Relaxed structures from a DFT study of the reaction MoO2* → MoO* + O* on Si-terminated Mo3Si(110) precovered with 11.8 O per nm²

They can include metastable forms and reference structures, such as a clean host or a free molecule. Learned potentials proposed many of the starting structures, and made any amorphous part.

A slab (Mo48O16Si24), relaxed in rev-vdW-DF2 with the first 32 atoms held:
88
Lattice="11.9807 0 0 -3.9936 11.2955 0 0 0 22.5" pbc="T T F"
Si 5.99 0 6
Si 9.984 1.412 6
Si 1.997 2.824 6
Si 5.99 4.236 6
Si -1.997 5.648 6
Si 1.997 7.06 6
Si 5.99 8.472 6
Si -1.997 9.884 6
Mo 0.499 0.706 6.865
Mo 3.494 0.706 6.865
Mo -0.499 3.53 6.865
Mo 8.486 3.53 6.865
Mo 4.493 6.354 6.865
Mo 7.488 6.354 6.865
Mo 0.499 9.178 6.865
Mo 3.494 9.178 6.865
Mo 7.987 0.706 7.729
Mo 5.99 2.118 7.729
Mo 3.994 3.53 7.729
Mo 1.997 4.942 7.729
Mo 0 6.354 7.729
Mo -1.997 7.766 7.729
Mo 7.987 9.178 7.729
Mo 5.99 10.589 7.729
Mo 1.498 2.118 8.594
Mo 10.483 2.118 8.594
Mo 6.489 4.942 8.594
Mo 9.485 4.942 8.594
Mo 2.496 7.766 8.594
Mo 5.491 7.766 8.594
Mo -1.498 10.589 8.594
Mo 1.498 10.589 8.594
Si 3.974 1.436 9.434
Si 3.991 5.628 9.43
Si -0.01 0.048 9.485
Si 7.945 2.841 9.467
Si 0.044 4.217 9.453
Si 7.999 7.035 9.487
Si 0.016 8.448 9.489
Si 3.995 9.894 9.495
Mo 6.511 0.731 10.307
Mo 5.466 3.47 10.316
Mo 1.466 6.334 10.303
Mo -1.463 6.367 10.329
Mo 6.54 9.259 10.316
Mo 9.439 0.678 10.356
Mo 2.532 3.532 10.385
Mo -2.528 9.113 10.354
Mo 9.967 3.546 11.03
Mo 0.025 10.606 11.021
Mo 1.979 0.624 11.141
Mo 5.983 6.361 11.12
Mo 4 7.782 11.123
Mo -0.026 2.167 11.309
Mo 2.02 9.247 11.343
Mo 7.959 4.912 11.38
Mo 3.569 5.093 12.005
Mo 4.519 1.963 12.088
Mo 7.455 2.026 12.113
Mo 0.468 4.98 12.098
Mo -0.573 7.724 12.122
Mo 8.53 7.717 12.117
Mo 7.512 10.665 12.12
Mo 4.541 10.633 12.181
Si 6.106 8.419 12.721
Si 2.243 2.821 12.816
Si 5.685 4.291 12.783
Si 2.18 7.026 12.783
O 11.236 1.212 13.089
O -2.558 11.169 13.118
Si 9.907 2.2 13.239
O 0.713 3.216 13.209
O 7.215 3.838 13.211
O 8.695 5.893 13.163
Si -1.249 10.153 13.234
O 2.689 10.182 13.175
Si 10.016 4.877 13.269
O 1.154 8.192 13.259
Si 1.297 11.08 13.312
O 5.896 1.328 13.54
O -0.714 5.938 13.544
O -1.863 8.624 13.531
O 8.672 1.122 13.551
O 2.073 5.568 13.557
O 5.944 9.862 13.578
O 3.306 2.149 13.809
O 9.963 3.528 14.274
O 0.017 10.589 14.27
